DFT results

Compound	Space group	System	Theory	Remark	Result
rhombohedral BaPdCuGa	R3m	-	HSE12s	-	wavenumber of the lowest-lying optical phonon at the Brillouin zone centre (negative if imaginary) 44.39 1/cm
tetragonal NaAgCdGeSe4	I-4	+1% uniaxial strain along [100]	hybrid DFT (HSE06)	-	computed energy gap 1.83 eV
monoclinic Tl2LiAgThO4	Cm	-	mTASK	doubtful	harmonic mean of the directional hole effective masses 2.026 m0
orthorhombic Sc2HfN	Immm	+2.4% biaxial strain in the (001) plane	DFT-LDA	-	density of states N(E) averaged over approximately EF ± 0.2 eV 0.910 states/eV per atom; average Fermi velocity 2.589 10⁵ m/s
NbAgCo3Ni	R3m	+0.75% biaxial strain in the (0001) plane	DFT (r2SCAN)	-	total magnetic moment per atom 0.70 μB/atom
Hg3ZnSTe3	R3m	+2.4% biaxial strain in the (11-20) plane, other dimensions held	DFT (r2SCAN)	without LO-TO splitting	maximum zone-center phonon frequency (no LO-TO splitting) 250 1/cm
monoclinic CaZrP2O8	C2/m	-	r2SCAN+D3(BJ)	-	computed smallest direct gap 4.342 eV
SrRu2O6	P-31m	-1.6% biaxial strain in the (10-10) plane	DFT (PBEsol)	-	total energy per atom referenced to zero strain 2.568 meV per atom; mean biaxial stress (tension positive) -1.959 GPa